DFT results

Task: estimate the DFT (PBEsol) result for Ni4PdInP (space group #123).
Answer: phonon-limited resistivity at 300 K 12.6 μΩ cm

Q: What does DFT (PBEsol) give for Na2Tl (space group #63)?
A: The phonon-limited resistivity at 300 K is 35.0 μΩ cm.

Q: What does DFT (r2SCAN) give for LaGa2 (space group P6/mmm)?
A: The phonon-limited resistivity at 300 K is 53.5 μΩ cm.

Task: estimate the DFT (r2SCAN) result for LiMg2Tl (space group Fm-3m).
Answer: phonon-limited resistivity at 300 K 29.3 μΩ cm

Task: estimate the DFT (r2SCAN) result for Ca2NiRhN2 (space group #47).
Answer: phonon-limited resistivity at 300 K 6.7 μΩ cm

Task: estimate the DFT (PBEsol) result for BaGaH (space group #166).
Answer: phonon-limited resistivity at 300 K 57.6 μΩ cm

Q: What does DFT (r2SCAN) give for dihafnium silicide (space group #140)?
A: The phonon-limited resistivity at 300 K is 22.9 μΩ cm.

Task: estimate the DFT (r2SCAN) result for Na2Au (space group #140).
Answer: phonon-limited resistivity at 300 K 4.7 μΩ cm

Q: What does DFT (r2SCAN) give for Nb3Re (space group #123)?
A: The phonon-limited resistivity at 300 K is 6.3 μΩ cm.

Q: What does DFT (PBEsol) give for PdBi2 (space group Fm-3m)?
A: The phonon-limited resistivity at 300 K is 9.8 μΩ cm.

Task: estimate the DFT (PBEsol) result for molybdenum mononitride (space group #194).
Answer: phonon-limited resistivity at 300 K 15.3 μΩ cm

Q: What does DFT (r2SCAN) give for K3H (space group P-3m1)?
A: The phonon-limited resistivity at 300 K is 11.9 μΩ cm.

Q: What does DFT (r2SCAN) give for LiBaAuBiP (space group #129)?
A: The phonon-limited resistivity at 300 K is 40.0 μΩ cm.

Q: What does DFT (PBEsol) give for Ba2Al2GeSi (space group #44)?
A: The phonon-limited resistivity at 300 K is 95.8 μΩ cm.

Task: estimate the DFT (PBEsol) result for Hf2TaTc2Ir (space group #123).
Answer: phonon-limited resistivity at 300 K 10.9 μΩ cm

Q: What does DFT (PBEsol) give for Zr2TaC3 (space group #164)?
A: The phonon-limited resistivity at 300 K is 18.4 μΩ cm.